First-principles data

DFT-PBEsol gives Cs<sub>2</sub>K<sub>3</sub>CuO<sub>2</sub>Te in P-4m2, No. 115 an electron band mass of 0.47 m_0.
GFN1-xTB (tight binding) predicts that B<sub>4</sub>N<sub>3</sub>P in Cm, No. 8 (under biaxial strain of +1.5% in the (001) plane, other dimensions fixed) has an electron band mass of 1.75 m_0.
DFT-r2SCAN gives Tl2InSbS4 in P-42c (remark: doubtful) an electron band mass of 0.45 m_0.
DFT-PBEsol gives ordered In<sub>0.75</sub>Ga<sub>0.25</sub>P in R3m, No. 160 an electron band mass of 0.06 m_0.